According to SCAN, PdSe (space group #194) (+2% uniaxial strain along [0001]) has a mean Fermi velocity ⟨v$_{F}$⟩ of 4.380 10⁵ m/s.

According to LDA, Cu3Au-type Ag$_{3}$Au (on the lattice of MgAg3) (remark: doubtful) has a mean Fermi velocity ⟨v$_{F}$⟩ of 11.18 10⁵ m/s.

At the optB88-vdW level, Pt shows a mean Fermi velocity ⟨v$_{F}$⟩ of 4.059 10⁵ m/s and an energy with respect to the hexagonal close-packed structure of -55.35 meV atom⁻¹.

According to PW91, CsCl-type AuLi (space group #221) (remark: doubtful) has a mean Fermi velocity ⟨v$_{F}$⟩ of 9.912 10⁵ m/s.

At the WC level, Al$_{3}$Ag (space group #123) (remark: doubtful) shows a mean Fermi velocity ⟨v$_{F}$⟩ of 10.95 10⁵ m/s.

At the GGA-PBEsol level, CoZnO2 (space group P3m1) (-3% biaxial strain in the (0001) plane) (remark: not the ground state) shows a mean Fermi velocity ⟨v$_{F}$⟩ of 1.111 10⁵ m/s, a spin polarization P close to the Fermi level of -81.42 % and a max. atomic spin moment m$_{s}$ of 2.309 μB.

According to RPBE, BaPtAl (space group P-6m2) (remark: doubtful) has a mean Fermi velocity ⟨v$_{F}$⟩ of 3.707 10⁵ m/s.

At the GGA-PBE level, Nb$_{2}$CN (space group #123) (+4.5% shear strain between [001] and [110]) shows a mean Fermi velocity ⟨v$_{F}$⟩ of 7.535 10⁵ m/s, an elastic strain energy of 9.472 meV atom⁻¹ and a shear stress component of 6.169 GPa.

At the SCAN level, Ag (remark: doubtful) shows a mean Fermi velocity ⟨v$_{F}$⟩ of 14.76 10⁵ m/s.

At the r²SCAN level, α-Co (space group #194) (+2.4% biaxial strain in the (0001) plane) (remark: doubtful) shows a mean Fermi velocity ⟨v$_{F}$⟩ of 3.484 10⁵ m/s.

At the GGA-PBE level, InCuSi (space group #107) (remark: doubtful) shows a mean Fermi velocity ⟨v$_{F}$⟩ of 10.28 10⁵ m/s.

According to GGA-PBE, EuGe2-type BaSi$_{2}$ (remark: doubtful) has a mean Fermi velocity ⟨v$_{F}$⟩ of 5.446 10⁵ m/s.